| Crystal | Symmetry | System | Theory | Remark | Result |
|---|---|---|---|---|---|
| post-aragonite strontium carbonate | - | - | r2SCAN meta-GGA | has imaginary modes | largest imaginary phonon frequency -65 cm^-1; maximum phonon wavenumber 1557 cm^-1; highest zone-centre LO frequency 1557 cm^-1 |
| C2H8Cl2MnN4O2 | Iba2 | - | r²SCAN+rVV10 | without LO-TO splitting | highest-frequency Γ mode without LO–TO splitting 3629 cm^-1 |
| rhombohedral As1 Na1 Ni1 O4 | R-3, No. 148 | - | r²SCAN+U | - | dNN(As–O) 1.65 angstrom; dNN(Ni–O) 2.05 angstrom; dNN(Na–O) 2.21 angstrom |
| scheelite gadolinium vanadate | - | V(2p3/2) photoemission peak | HSE06 hybrid DFT | - | core-electron binding energy (CEBE) measured from the VB top 514.16 eV |
| monoclinic Ca6 Ni5 O15 | P2_1, No. 4 | at 300 K | r²SCAN+U | - | 50% thermal conductivity accumulation frequency at 100 nm grain size 68 cm^-1; 90% thermal conductivity accumulation frequency at 100 nm grain size 176 cm^-1 |
| orthorhombic Cu1 Se3 Th1 Tl1 | Cmcm, No. 63 | - | HSE06 hybrid DFT | - | electronic contribution to the dielectric constant 7.36; RI 2.71; birefringence 0.233; below-gap reflectance 0.213; electronic polarizability 26.2 Å³ per formula unit |
| orthorhombic Ag1 Te1 Tl1 | Pnma, No. 62 | - | r²SCAN and r²SCAN+rVV10 | - | electronic contribution to the dielectric constant 15.3; ionic part of the relative permittivity 22.7; RI 3.91; birefringence 0.328; below-gap reflectance 0.351; electronic polarizability 16.4 Å³ per formula unit |
| Li2SnSe3 | Cc | - | r²SCAN+rVV10 and r²SCAN | signs depend on the cell's orientation | e31 -0.11 C/m2; e32 -0.09 C/m2; e33 0.20 C/m2; e35 -0.01 C/m2 |